| Compound | Symmetry | Theory | Result |
|---|---|---|---|
| Hf5ScN3(2 2 1) surface | C2/m | r2SCAN | surface energy 2.12 J/m² |
| MoCd8Hg3AsTe8Se3(1 0 0) surface | P1 | r2SCAN+rVV10 | surface energy 0.33 J/m² |
| NbNi | R-3m | r2SCAN | mean energy of a set of vacancies 1.71 eV |
| TlIn2O6H3 | Pmn21 | HSE06+D3 | theoretical least direct gap 2.75 eV; theoretical band gap with spin-orbit coupling 2.74 eV; density 7.26 g/cm³; energy above competing phases 5 meV/atom |
| Hf2NiGd4O12 | P1 | r2SCAN | volume 13.2 Å³ per atom |
| NbTa16Al7O48 | Fmm2 | r2SCAN | density 8.40 g/cm³; cohesive energy 7.14 eV/atom |
| Hf3Mg2O8 | P4332 | r2SCAN | bulk modulus 105 GPa |
| ScGeO3 | P-31m | HSE06 | theoretical band gap 4.32 eV |